Computed values

Q: What does DFT-PBE give for NaCl-type SnSb (+2% strain applied along the [111] axis) (remark: doubtful)?
A: The mean transverse strain is -0.790 %.

Q: What does DFT-PBEsol give for rhombohedral Y2Zn17 (space group No. 166) (+2.4% strain applied along the [0001] axis)?
A: The mean transverse strain is -0.457 %.

Task: estimate the DFT-PBEsol result for smithsonite (ZnCO3) (-1.2% strain applied along the [0001] axis).
Answer: mean transverse strain 0.265 %

Q: What does DFT-PBEsol give for rhombohedral Li2TaNbO6 (space group No. 146) (+2.4% strain applied along the [0001] axis)?
A: The mean transverse strain is -0.652 %.

Task: estimate the DFT-PBE result for tetragonal Pt6PbSb (space group No. 123) (-1.5% strain applied along the [110] axis).
Answer: mean transverse strain 0.609 %

Task: estimate the DFT (r2SCAN) result for rhombohedral CsGa7 (space group No. 166) (+1% strain applied along the [0001] axis).
Answer: mean transverse strain -0.120 %

Q: What does DFT-PBE give for calcite-type MgCO3 (+1.2% strain applied along the [11-20] axis)?
A: The mean transverse strain is -0.311 %.

Q: What does DFT-PBE give for hexagonal Mn3Ir (space group No. 194) (+1.5% strain applied along the [1-100] axis)?
A: The mean transverse strain is -0.406 %.

Task: estimate the DFT-PBE result for hexagonal CsTiBr3 (space group No. 194) (+2% strain applied along the [1-100] axis).
Answer: mean transverse strain -0.447 %

Q: What does DFT-PBEsol give for LaNi3 (space group R-3m) (+1% uniaxial strain along [1-100])?
A: The mean transverse strain is -0.357 %.

Q: What does DFT-PBEsol give for MgZnO2 (space group P3m1) (-2% uniaxial strain along [0001])?
A: The mean transverse strain is 0.657 %.

Task: estimate the DFT (LDA) result for 24R-SiC (space group R3m) (+0.75% uniaxial strain along [0001]).
Answer: mean transverse strain -0.069 %

Q: What does DFT-PBEsol give for rhombohedral Au2In3Sn (space group No. 160) (+1% strain applied along the [1-100] axis)?
A: The mean transverse strain is -0.370 %.

Task: estimate the DFT-PBE result for tetragonal Fe5B2Si (space group No. 140) (+0.75% strain applied along the [001] axis).
Answer: mean transverse strain -0.220 %

Q: What does DFT-PBE give for tetragonal BaNi2As2 (space group No. 139) (-1% strain applied along the [001] axis)?
A: The mean transverse strain is 0.334 %.

Task: estimate the DFT-PBE result for tetragonal PdNi3 (space group No. 123) (-1.2% strain applied along the [110] axis).
Answer: mean transverse strain 0.462 %

Q: What does DFT (r2SCAN) give for hexagonal HfOsSi (space group No. 189) (+2.4% strain applied along the [11-20] axis)?
A: The mean transverse strain is -0.675 %.

Q: What does DFT-PBEsol give for EuIn2As2 (space group P63/mmc) (-1% uniaxial strain along [1-100])?
A: The mean transverse strain is 0.305 %.

Task: estimate the DFT-PBEsol result for tetragonal ordered In0.5Al0.5Sb (space group No. 115) (+0.8% strain applied along the [001] axis).
Answer: mean transverse strain -0.270 %

Task: estimate the DFT-PBE result for LuY2Ni3Sb3 (space group P3m1) (-1% uniaxial strain along [11-20]).
Answer: mean transverse strain 0.261 %

Task: estimate the DFT-PBE result for trigonal ordered Si0.5Ge0.5 (space group No. 156) (-0.5% strain applied along the [1-100] axis).
Answer: mean transverse strain 0.093 %

Q: What does DFT-PBEsol give for GaAlNP (space group P3m1) (-3% uniaxial strain along [11-20])?
A: The mean transverse strain is 0.837 %.

Q: What does DFT-PBE give for hexagonal Ag2O (space group P-3m1) (-1% uniaxial strain along [11-20])?
A: The mean transverse strain is 0.364 %.

Q: What does DFT-PBEsol give for hexagonal MgZn2O3 (space group No. 186) (+2.4% strain applied along the [1-100] axis)?
A: The mean transverse strain is -0.887 %.